First-principles data

Crystal & Space group & System & Functional & Remark & Result \\
\hline
normal spinel MgAl2O4 & - & arsenic interstitial defect (As_i) & DD-RSH-CAM & a lower state may be missing; a further charge may be stable; this method missed its lab check & highest stable charge state 5 e \\
m-HfO2 & - & scandium replacing hafnium (Sc_Hf) & DD-RSH-CAM & - & nearest-neighbour Sc–O distance, charge state +3 2.00 Å; magnitude of the Sc displacement from its lattice site for defect charge +3 0.57 Å; nearest-neighbour Sc–O distance, charge state +2 2.06 Å; magnitude of the Sc displacement from its lattice site for defect charge +2 0.19 Å; nearest-neighbour Sc–O distance, charge state +1 2.06 Å; magnitude of the Sc displacement from its lattice site for defect charge +1 0.20 Å \\
Cu & Fm-3m, no. 225 & substitutional rhenium atom (Re_Cu) & r2SCAN meta-GGA & the same calculation in PBEsol missed its lab check & elastic dipole P, with Pij = P δij (positive for expansion of the host) 4.6 eV \\
a-SiO2 (4.1 OH/nm²) & - & reaction Al(iBu)3 → AlC8H18* + C4H9* (Al(iBu)3 = triisobutylaluminium), simulation cell cross-section 1.45 nm² & rev-vdW-DF2//r2SCAN+rVV10 & not checked against measurements; one patch of a glass that a learned potential made; the slab has a lower form & adsorbed-product state energy with respect to the isolated reactants (with annealing of the surface) -1.83 eV \\
ligand-exchange equilibrium [Mo(OH)4(H2O)2] + HF ⇌ [MoF(OH)3(H2O)2] + H2O in water & - & - & ωB97M-V/SMD//B3LYP-D4 with 12 explicit outer waters & not checked against measurements, and ωB97M-V/SMD's mean absolute error on binding constants is 1.8 log units & log10(Keq) at T = 25 °C 3.8; standard reaction free energy ΔG° at 25 °C -21.9 kJ mol⁻¹ \\
gaseous Co(MeCp)(cod) & - & cod: 1,5-cyclooctadiene & PBE0-D3(BJ) & - & shortest Co-C bond in the coordination sphere of the central atom 1.994 Å; longest center-to-ligand Co-C distance 2.092 Å; IAO net atomic charge on the central cobalt atom 0.84 e; Q_Bader of the central Co 0.64 e \\
H_i defect in amorphous In-Ga-Zn oxide, cation ratio In:Ga:Zn = 2:1:1 & - & independent structural model 7 with 171 atoms & r2SCAN meta-GGA & a learned potential made the glass; not checked against measurements; the RPA puts such levels lower in energy & conduction band minimum minus the (+1/-1) transition level from the lowest formation energy over sites in each charge state (only the hydride included for -1) -1.01 eV; trap depth below EC of the (+1/-1) level, with the energetically preferred site taken for each charge -0.63 eV \\
amorphous InGaZnO4 (a-InGaZnO4) & - & O atom (bonded to 1 In, 1 Ga and 1 Zn; 3.11 Å from the defect) at an O vacancy holding one H (charge +1; as H on metal; the missing O was bonded to 3 In and 1 Zn; nearest metals Zn at 1.8 Å, In at 2.2 Å, In at 2.3 Å, In at 2.5 Å and Zn at 3.0 Å) & r2SCAN meta-GGA & such values missed their lab check; a learned potential made the glass & ¹⁷O NMR quadrupolar coupling parameter C_Q 3.95 MHz; quadrupole asymmetry parameter η 0.81 \\
bare Mo(110) & - & C atom (bonded to 3 H and Si; one of 3 alike) of intact adsorbed SiMe3Cl, coverage 0.89 per nm² & r2SCAN ΔSCF on r2SCAN+rVV10 geometries & not checked against measurements; at best metastable, as a reacted form is lower & ΔBE(C 1s) vs. C bonded to 3 H and Si in Me3SiCl(g) after adding Φ of the adsorbate-free surface -1.05 eV; initial-state part of the C 1s shift (relative to C bonded to 3 H and Si in gaseous SiMe3Cl, after adding the adsorbate-free surface's work function) 1.19 eV; final-state (screening) part of the C 1s shift (relative to C bonded to 3 H and Si in gaseous SiMe3Cl, after adding the adsorbate-free surface's work function) -2.24 eV \\
polar orthorhombic (Pca21) Hf0.5Zr0.5O2 with Mg on 3.12% of the cation sites and compensating vacancies on 1.56% of the O sites & - & clamped to the polar phase's (111) plane at -3% biaxial strain, in its own lowest orientation, one quasi-random Zr16Hf15MgO63 cell & r2SCAN+rVV10 & - & average Bader charge per Mg atom 1.76 e; average Bader charge per Hf atom 2.72 e; average Bader charge per Zr atom 2.68 e; average Bader charge per O atom -1.36 e \\
bare Ru(0001) & - & reaction Hf(NMe2)4 → C8H23HfN4* + H* (by C-H scission; Hf(NMe2)4 = tetrakis(dimethylamido)hafnium) at a full inhibitor layer of benzaldehyde (bound by benzaldehyde → C7H5O* + ½ H2; 2.5 per nm²), 1.57 nm² cell & optB88-vdW//r2SCAN+rVV10 & not checked against measurements; the inhibitors move aside, over an unknown barrier & ETS − E(separated reactants) -0.65 eV; surface reaction barrier starting from the adsorbed state 0.45 eV; ETS(inhibited) − ETS(uninhibited), each at its best site 2.07 eV; ΔE_rxn (separated reactants → adsorbed products) -1.33 eV \\
layer of atomic N on the Ir(111) surface & - & 5.2 at./nm² of N & r2SCAN+rVV10 on rescaled rev-vdW-DF2 geometries & the same calculation in rev-vdW-DF2 missed its lab check on pure metals; metastable, as a structure with two adatoms bonded lies lower & mean adsorption energy per N atom (N taken from gaseous NH3 minus 3/2 H2, negative if exothermic) 0.87 eV \\
non-crystalline GaF3 & - & top Ga atom (originally bonded to 5 F) carrying 2 Cl (the surface has 2 F fewer), 1.39 nm^2 surface supercell & r2SCAN+rVV10 & a state may be metastable; one site of one small amorphous model & QTAIM charge of the Ga atom 1.95 e; Σq_Bader over the ligands -1.06 e; distance the Ga atom is displaced outwards 0.18 Å; shortest bond length between the Ga atom and the surface 1.85 Å; residual coordination number of the Ga atom to the surface 3 \\
bare (100) face of TiN & - & reaction Mo(NtBu)2(NMe2)2 → Mo(NtBu)2(NMe2)* + NMe2* (Mo(NtBu)2(NMe2)2 = bis(tert-butylimido)bis(dimethylamido)molybdenum) at a full inhibitor layer of ethanol (bound by EtOH → C2H5O* + ½ H2; 6.7 per nm²), less one molecule per cell,, 10 Pa gas pressure, 1.78 nm² cell & transition-state theory on optB88-vdW//r2SCAN+rVV10 & not checked against measurements; with estimated vibrations & Arrhenius activation energy of the surface reaction starting from the adsorbed state at 250 °C 1.91 eV; log10[k(250 °C)/s⁻¹] for the adsorbed precursor state reacting -9.8; log10 of the gross forward rate per site in s⁻¹ at 250 °C, not corrected for the reverse reaction -17.7 \\
gas-phase reaction ZnCl(NHEt) → ZnHCl + HN=CHMe & - & - & r2SCAN-D4//PBE0-D3(BJ) & not checked against measurements & ΔH_rxn at 298 K 92.0 kJ mol⁻¹ \\
gas-phase dissociation MoCl4(OMe)⁻ → MoCl4⁻ + OCH3 & - & - & ωB97M-V//ωB97X-D3(BJ) & not checked against measurements & energy change on dissociation at 0 K 3.00 eV \\
gas-phase reaction SeH(SMe) → SeH + SMe & - & - & ωB97M-V//PBE0-D3(BJ) & not checked against measurements & bond-breaking enthalpy at 298 K 225.9 kJ mol⁻¹; Gibbs energy change on reaction at 298 K and 1 bar 186 kJ mol⁻¹; Gibbs energy change on reaction at 500 K and 1 bar 158 kJ mol⁻¹; Gibbs energy change on reaction at 700 K and 1 bar 131 kJ mol⁻¹ \\
CH3CH2CHC adsorbed on CsCl-type RuSi(110) with Ru/Si termination & - & - & RPBE//rev-vdW-DF2 & the same calculation in rev-vdW-DF2 missed its lab check & formation energy referenced to gas-phase CH4 and H2 4.56 eV \\
gas-phase reaction MoCl5 → MoCl4 + Cl & - & - & a collision-limit estimate on CCSD(T)//PBE0-D3(BJ) & not checked against measurements & log10 of the upper limit to the high-pressure-limit rate constant (s⁻¹) at 200 °C -2.4; log10 of the upper limit to the high-pressure-limit rate constant (s⁻¹) at 300 °C 0.9; log10 of the upper limit to the high-pressure-limit rate constant (s⁻¹) at 400 °C 3.2 \\
As vacancy near where Al2O3 meets the cation-terminated (001) face of In0.5Ga0.5As & - & (2 Ga, 2 In)-coordinated site in In0.5Ga0.5As, d = 4.8 Å from interface 2, lower cation-terminated (001) face in contact with Al2O3 & r2SCAN meta-GGA & one site in one model; one charge is only metastable; the defect moves or rebonds away from this site; not converged with the cell's size; the same calculation in HSE06 missed its lab check & ε(-1/-3) − E_VBM, In0.5Ga0.5As 0.84 eV \\
non-crystalline In–Ga–Zn oxide with [In]:[Ga]:[Zn] = 2:2:1 & - & O atom (bonded to 3 Ga; 3.77 Å from the defect) at interstitial H (charge -1; as H on metal; nearest metals Zn at 1.6 Å, In at 1.9 Å, In at 3.0 Å, Zn at 3.3 Å and Zn at 3.3 Å) & r2SCAN meta-GGA & such values missed their lab check; a learned potential made the glass; usually not the lowest form at this charge; includes a lasting rearrangement of the glass & ¹⁷O NMR quadrupolar coupling parameter C_Q 4.88 MHz; quadrupole asymmetry parameter η 0.46 \\
gas-phase ion-pair formation e⁻ + Zr(CH2SiMe3)Cl3 → ZrCl3⁻ + CH2SiMe3⁺ (rearranged) + e⁻ & - & - & r2SCAN-D4//ωB97X-D3(BJ) & not checked against measurements; a ground state's spin is unsure & thermodynamic threshold (T = 0 K) 8.29 eV \\
clean cobalt (0001) surface & - & reaction Ru(dmbd)(CO)3 → Ru(dmbd)(CO)2* + CO* (dissociative adsorption; dmbd = 2,3-dimethylbutadiene), periodic surface cell, 0.84 nm² & r2SCAN+rVV10 & not checked against measurements & reactant adsorption energy (negative if bound) -2.81 eV; E_rxn (product vs. separated reactants) -3.11 eV; reaction energy ΔE, separated reactants → product, at the most favorable site found -3.28 eV \\
gaseous CH3OCH2C(CH3)2 & - & - & ωB97M-V//ωB97X-D3(BJ) & not checked against measurements & adiabatic electron affinity (anion is a weakly bound complex of fragments) 1.10 eV \\
amorphous LaAlO3 & - & reaction La-O + NH3 → La-NH2 + H-O of one molecule with one La-O bond, at one 2.37 Å bond picked for a low product, with the attacked La bonded to 6 O, and the leaving O to 4 La at angles of 96°, 115° and 138° to the bond & transition-state theory on r2SCAN+rVV10 & not checked against measurements; a learned potential made the glass; other bonds change too; may be several orders of magnitude too high; the search is unsure in glasses with a metal; the attacked bond doesn't fully break; no tunnelling or back reaction & lg r at 25 °C (reaction frequency r per bond in s⁻¹, gas uptake equilibrated at 1 bar) -15.0 \\
ZnO & P6_3mc, no. 186 & hexagonal wurtzite, tensile loading parallel to [10-10], cell otherwise free to deform & r2SCAN meta-GGA & - & interatomic distance of the most elongated Zn-O neighbor pair at 0% strain in tension 1.973 Å; interatomic distance of the most elongated Zn-O neighbor pair at 1% strain in tension 1.975 Å; interatomic distance of the most elongated Zn-O neighbor pair at 2.5% strain in tension 1.978 Å; interatomic distance of the most elongated Zn-O neighbor pair at 5% strain in tension 1.985 Å; interatomic distance of the most elongated Zn-O neighbor pair at 7.5% strain in tension 1.995 Å; interatomic distance of the most elongated Zn-O neighbor pair at 10% strain in tension 2.007 Å \\
Si3N4 & - & knocked-on nitrogen atom, beta-Si3N4 lattice, 182 atoms, 0 K, site with 3 Si nearest neighbours and on no triad axis, [0.1 -0.05 -0.05 1] knock-on at 38° to an outgoing bond vector, extrapolating to pass 1.1 Å from a Si site after 1.4 Å, single run at recoil energy 20.6 eV & PBEsol on r2SCAN geometries & not checked against measurements & trajectory's peak potential energy above that of the defect-free crystal 16.22 eV \\
amorphous HfO2 on single-layer WS2 & - & O atom (bonded to 1 H at 0.97 Å and 3 Hf at 2.42 to 2.49 Å; 1.8 Å into the amorphous HfO2 from the interface) in a stack & HSE06 ΔSCF on HSE06+D3(BJ) geometries & atoms' shifts narrowly missed their lab check; one small model of the interface & O 1s binding energy shift relative to the average inside the amorphous HfO2 1.84 eV \\
interstitial Cu at the Σ5 (001) twist grain boundary in diamond-cubic Si & - & charge state q = 0, one solute per 1.48 nm² of boundary & HSE06 hybrid DFT & not checked against measurements & solute binding energy at the most stable site relative to an interstitial site in bulk Si, negative if bound -0.61 eV \\
reaction Ni(tmeda)Cl* → Ni(tmeda)* + Cl* on Ni-terminated δ-Ni2Si(100) (axes b < a < c) & - & tmeda: tetramethylethylenediamine & RPBE//rev-vdW-DF2 & the top lies below the separated reactants or products & activation energy (Ea) relative to the adsorbed reactant state -0.03 eV \\
anatase TiO2 & I41/amd & Cu on Ti's site, charge +1, spin 2, about Cs symmetry, nucleus: Cu with 6 O at 1.94 to 2.04 Å, part of the defect and with the most spin & DD-PBE0 on HSE06 geometries & transition-metal guests' couplings missed their lab check; a lower, rearranged state exists; the orbital term is left out, and may be large & axial hyperfine parameter b of copper-63 (A∥ = a_iso + 2b) 1.93 MHz \\
α-Al2O3 (0001) (hydroxylated, bridging OH: 15.3 nm⁻²) & - & F atom (bonded to Ge; accepting an H bond from O; one of 4 alike) of intact adsorbed GeF4, adsorbed at an areal density of 0.73/nm² & PBEsol ΔSCF on r2SCAN+rVV10 geometries & its lab check passed, but had no case like this & F 1s XPS binding energy referred to the vacuum level of the surface before adsorption and calibrated to a single measured peak 689.98 eV \\